Bi2STeI2 (P3m1) / r²SCAN+D3(BJ) / electron band mass 1.74 m0
rhombohedral ordered In0.5Ga0.5YN2 (R3m, #160), +3.6% [11-20] uniaxial strain / r²SCAN / c lattice constant 34.66 Å / mass density 5.426 g cm⁻³ / avg. NN distance rNN 2.112 Å / minimum distance from Ga to its nearest neighbors 1.924 Å / maximum first-shell bond length around gallium 2.177 Å / mean strain normal to the load axis -1.255 %